CdAg2Mg (Fm-3m) | r2SCAN (remark: not checked against measurements) | Fermi surface area summed over both spins: 32.6 Å⁻² | mean Fermi velocity: 14.6 ×10⁵ m/s | density of states at the Fermi level: 0.257 states/(eV atom)
In3Pd2 (P-3m1) | LAK (remark: not checked against measurements) | Fermi surface area summed over both spins: 20.4 Å⁻² | mean Fermi velocity: 10.5 ×10⁵ m/s | density of states at the Fermi level: 0.256 states/(eV atom)
C14 Be2Re | r2SCAN (remark: not checked against measurements) | Fermi surface area summed over both spins: 32.0 Å⁻² | mean Fermi velocity: 6.49 ×10⁵ m/s | density of states at the Fermi level: 0.327 states/(eV atom)
Nb2SnC MAX phase (P63/mmc) | RPBE (remark: not checked against measurements) | Fermi surface area summed over both spins: 26.9 Å⁻² | mean Fermi velocity: 6.73 ×10⁵ m/s | density of states at the Fermi level: 0.447 states/(eV atom)
Ti3B4 (Immm) | PBEsol (remark: not checked against measurements) | Fermi surface area summed over both spins: 22.3 Å⁻² | mean Fermi velocity: 4.46 ×10⁵ m/s | density of states at the Fermi level: 0.319 states/(eV atom)
hR6-CaSi2 | r2SCAN (remark: not checked against measurements) | Fermi surface area summed over both spins: 6.72 Å⁻² | mean Fermi velocity: 6.51 ×10⁵ m/s | density of states at the Fermi level: 0.149 states/(eV atom)
ZnAg2Mg (Fm-3m) | TASK (remark: not checked against measurements) | Fermi surface area summed over both spins: 34.3 Å⁻² | mean Fermi velocity: 15.2 ×10⁵ m/s | density of states at the Fermi level: 0.235 states/(eV atom)
Ni2CaP2 (I4/mmm) | HSE06 (remark: not checked against measurements) | Fermi surface area summed over both spins: 24.5 Å⁻² | mean Fermi velocity: 7.27 ×10⁵ m/s | density of states at the Fermi level: 0.299 states/(eV atom)
Cu2ScSi2 (I4/mmm) | RPBE (remark: not checked against measurements) | Fermi surface area summed over both spins: 16.2 Å⁻² | mean Fermi velocity: 7.13 ×10⁵ m/s | density of states at the Fermi level: 0.226 states/(eV atom)
Pd2B (Pnnm) | LAK (remark: not checked against measurements) | Fermi surface area summed over both spins: 25.3 Å⁻² | mean Fermi velocity: 8.48 ×10⁵ m/s | density of states at the Fermi level: 0.255 states/(eV atom)
CsCl-type RhMg (Pm-3m) | LAK (remark: not checked against measurements) | Fermi surface area summed over both spins: 39.6 Å⁻² | mean Fermi velocity: 8.24 ×10⁵ m/s | density of states at the Fermi level: 0.445 states/(eV atom)
MnP-type NiSi | HSE06 (remark: not checked against measurements) | Fermi surface area summed over both spins: 24.4 Å⁻² | mean Fermi velocity: 9.54 ×10⁵ m/s | density of states at the Fermi level: 0.195 states/(eV atom)
Li2AuGa (F-43m) | LAK (remark: not checked against measurements) | Fermi surface area summed over both spins: 34.2 Å⁻² | mean Fermi velocity: 11.6 ×10⁵ m/s | density of states at the Fermi level: 0.278 states/(eV atom)
β′-ZnAg | PBEsol (remark: not checked against measurements) | Fermi surface area summed over both spins: 38.1 Å⁻² | mean Fermi velocity: 14.9 ×10⁵ m/s | density of states at the Fermi level: 0.242 states/(eV atom)
hexagonal close-packed Os | LAK (remark: not checked against measurements) | Fermi surface area summed over both spins: 53.0 Å⁻² | mean Fermi velocity: 8.52 ×10⁵ m/s | density of states at the Fermi level: 0.551 states/(eV atom)
beta-PbLi (Pm-3m) | PBEsol (remark: not checked against measurements; the lattice has imaginary phonons at 295 K in one or more functionals) | Fermi surface area summed over both spins: 36.8 Å⁻² | mean Fermi velocity: 14.8 ×10⁵ m/s | density of states at the Fermi level: 0.340 states/(eV atom)